rhodium thermal ALD on Rh(111), metal precursor dicarbonyl(cyclopentadienyl)rhodium(I), co-reactant H₂, doses: 10 Pa for 2 s then 100 Pa for 10 s, with 5 s purges by a mean-field microkinetic model on optB88-vdW//rev-vdW-DF2 (worse than guessing on published processes) (remark: this model missed its lab check; the model has no sink for the precursor's carbon, so any that stays limits growth; self-limited growth, with solid C favoured; not yet steady) → net growth per cycle (GPC) of Rh at 200 °C 0.22 atoms/nm²